With hybrid DFT (HSE06), we obtain for the double perovskite BiNdSr2O6(001) surface (terminated by O over 2 Sr, from the bulk band edges) (remark: 4f levels left out) an ionization energy of 5.5 eV.
Calculations on the MgSrBaAsP(100) surface in Cmc21 (terminated by MgSrBaAsP over MgSrBaAsP, from the bulk band edges) with r2SCAN+rVV10 yield an ionization energy of 3.8 eV.
Calculations on the Sr2GeO4(001) surface in Fddd (terminated by 2 O over Sr2Ge, from the bulk band edges) with DFT (r2SCAN) yield an ionization energy of 6.5 eV.
Calculations on the (10-2) surface of LuTa3O9 in P21/m (ending in 2 O over 2 O and O, from the bulk band edges) with DFT (r2SCAN) yield an ionization energy of 8.0 eV.
Calculations on the (0001) face of barium silver sulfide (BaAg2S2) in P-3m1 (terminated by Ag over S, from the bulk band edges) with hybrid DFT (HSE06) yield an ionization energy of 5.5 eV.
With hybrid DFT (HSE06), we obtain for the C5H10N7NaO2(011) surface in P-1 (terminated by H (out of NaC3H2N) over H (out of CH2), H (out of HN), CO (out of CNO), N, H, N (out of CNO), N (out of HN), CH (out of CH2), NaC3HN (out of NaC3H2N) and HN, from the bulk band edges) an ionization energy of 7.6 eV.
With DFT (r2SCAN), we obtain for the (10-11) face of bismuth ruthenium oxide (BiRu2O6) in P-31m (terminated by O over O and Ru, from the bulk band edges) an ionization energy of 5.9 eV.
With hybrid DFT (HSE06), we obtain for the (100) surface of Pd(NO3)2 in P21/c (ending in half a plane of O over O, from the bulk band edges) an ionization energy of 8.3 eV.
Calculations on the monoclinic ErO2H(10-1) surface (terminated by H over O, from the bulk band edges) with DFT (r2SCAN) (remark: 4f levels left out) yield an ionization energy of 5.8 eV.
With DFT (r2SCAN), we obtain for the (101) face of strontium sulfide (SrS3) in P-421m (terminated by S over Sr, from the bulk band edges) an ionization energy of 5.0 eV.
Calculations on the (110) surface of cubic perovskite KMnF3 in Pm-3m (ending in half a plane of F over KMnF, from the bulk band edges) with hybrid DFT (HSE06) yield an ionization energy of 6.7 eV.
Calculations on the (001) face of strontium gallium oxide (Sr3Ga4O9) in P-1 (terminated by GaO over O, from the bulk band edges) with hybrid DFT (HSE06) yield an ionization energy of 7.0 eV.
With DFT (r2SCAN), we obtain for the (001) surface of Ba2InSn in P21/m (ending in Ba over Sn, from the bulk band edges) an ionization energy of 1.9 eV.
Calculations on the (010) face of scandium telluride (Sc2Te3) in Immm (terminated by Sc2Te3 over Sc2Te3, from the bulk band edges) with hybrid DFT (HSE06) yield an ionization energy of 4.9 eV.
Calculations on the (101) surface of AgPd(SO4)2 in C2/m (ending in 4 O over S, from the bulk band edges) with hybrid DFT (HSE06) yield an ionization energy of 8.1 eV.
Calculations on the AgMo3O14P2(10-1) surface in P21/m (terminated by Ag (out of AgMo) over 2 O, Mo, O, O, O, O, Mo (out of AgMo) and P, from the bulk band edges) with hybrid DFT (HSE06) yield an ionization energy of 6.6 eV.